Simulation summary

[DFT (PBEsol)] interfacial Re in the Cu(111)/Si₃N₄(0001) coincidence interface (beta polymorph of Si₃N₄), one solute atom per 0.50 nm², matched at 9:1 surface cells, rotated by 0°, Si3N4 strained by -0.3% and -0.3% (remark: not checked against measurements; an idealized interface, with no sites tried inside the Si3N4): solute segregation energy to the lowest-energy site from a substitutional site in bulk Cu (negative if bound) = -0.41 eV
[optB88-vdW//rev-vdW-DF2] PO* on Co/Si-terminated CoSi(100) (remark: the same calculation in rev-vdW-DF2 missed its lab check): formation energy relative to H₂O(g), PH₃(g) and H₂(g) = -1.20 eV
[PBE0-D3(BJ)/SMD//B3LYP-D4] the aqueous cleavage of the Si-N bond of Si(NH2)3-NHSiH3 (a cluster model of silicon nitride) by HF with H3O⁺, 3 further explicit waters, etchant at 1 mol/L, its parts already together, associative path (remark: this method missed its lab check; in ωB97M-V/SMD it lies below a neighboring minimum, so is no barrier from that side): ΔG_TS4 relative to the sum of the isolated reactants (H transfer, T = 25 °C) = -116.9 kJ/mol
[transition-state theory on r2SCAN-D4//PBE0-D3(BJ)] the gas-phase reaction SiH3(NiPr2) + HF → SiH3F + HNiPr2 (remark: not checked against measurements; the barrier from the reactants' complex may be much higher): log10 k_eff (s⁻¹) per molecule at 100 Pa co-reactant pressure and 200 °C = 1.9, log10 k_eff (s⁻¹) per molecule at 100 Pa co-reactant pressure and 300 °C = 1.9, log10 k_eff (s⁻¹) per molecule at 100 Pa co-reactant pressure and 400 °C = 1.9
[r2SCAN+rVV10] bare Ir(111), Cl atom (in Cl2Si; bonded to Si, and to Ir of the surface) of reacted Si2Cl6 (split into Cl2Si (on Ir), Cl3Si (on Ir) and Cl (on Ir)), coverage 0.98 per nm² (remark: other products may be lower): internuclear distance of the chlorine-silicon bond = 2.16 Å, d(Cl–Ir_surf) = 2.57 Å, vertical position with respect to the top non-H surface atom prior to adsorption = 2.6 Å
[ωB97X-D3(BJ)] gas-phase reaction MoCl5 + cyclo[CH2SiH2CH2SiH2] → Mo(CH2SiH2CH2SiH2Cl)Cl4, second reactant: a molecular model of a carbosilane ring of two Si; surface modeled: a low-k organosilicate: ΔrS(298 K, 1 bar) = -165.2 J/(mol K), zero-point energy correction to the reaction enthalpy = 7.8 kJ/mol
[ωB97X-D3(BJ)] gaseous GaCl3(py)⁻, doublet, anion of: trichloro(pyridine)gallium: Hirshfeld charge on Ga = 0.42 e, Hirshfeld charge q(Cl) per atom = -0.33 e, Hirshfeld charge on the pyridine ligand = -0.46 e, spin population (Hirshfeld) of the gallium atom = 0.02, Hirshfeld Nα − Nβ for each Cl atom = 0.01, Hirshfeld spin population on the pyridine ligand = 0.97
[rev-vdW-DF2//r2SCAN+rVV10] Hf(OiPr)4 adsorbed on 4H-SiC(0001), with one OH on each top Si atom, coverage 0.56 per nm², intact (remark: not checked against measurements; an idealized termination; counts from the monomer, though the vapour can be largely dimers): Ead (negative values indicate attraction to the surface) = -0.96 eV